{"compound": "amorphous InGaZnO4", "system": "O atom (bonded to 1 In and 3 Zn; 3.50 Å from the defect) at interstitial H (charge +1; as a hydroxyl; nearest metals Zn at 2.4 Å, Zn at 2.5 Å, Zn at 2.5 Å, In at 2.7 Å and Ga at 2.9 Å)", "method": "LAK on r2SCAN geometries", "remark": "such values missed their lab check; a learned potential made the glass", "nuclear quadrupole coupling constant C_Q of ¹⁷O [MHz]": -2.22}